{"formula": "ZnCd2Hg2Te5", "sg": "I-4m2", "xc": "r²SCAN+rVV10", "volume [Å³/atom]": 33}
{"formula": "wurtzite-stannite ZnCu2SiS4", "xc": "derived from a search for surface states (r²SCAN)", "share of the crystal's semilocal gap that the face keeps [%]": 100}
{"formula": "Ga4LaCa2", "sg": "Immm", "case": "(001) slab", "xc": "RPBE", "adsorption energy of N by RPBE [eV]": -0.09}
{"formula": "Sc16TiGe15O56", "sg": "R-3m", "xc": "DFT-r2SCAN", "energy of formation [eV/atom]": -2.8}
{"formula": "AlB2-type NbB2", "sg": "P6/mmm", "xc": "DFT-r2SCAN", "elongation of the equilibrium shape": 1, "flatness of the equilibrium shape": 1.04, "share of the equilibrium shape on its main form of face [%]": 100, "mean surface energy of the equilibrium shape [J/m²]": 1.81, "formation energy of a 5 nm particle [eV per atom]": -0.612, "sphericity of the equilibrium shape": 0.88}
{"formula": "Mo16GdO44", "sg": "R-3", "xc": "DFT-r2SCAN", "energy of formation [eV/atom]": -2.2}
{"formula": "AlFe3Sc2", "sg": "P6_3/mmc", "case": "(20-21) slab", "xc": "DFT-r2SCAN", "surface energy [J/m2]": 2.0}
{"formula": "VRa2O4", "sg": "I4/mmm", "xc": "r²SCAN+U", "shear modulus [GPa]": 41, "Young's modulus [GPa]": 107}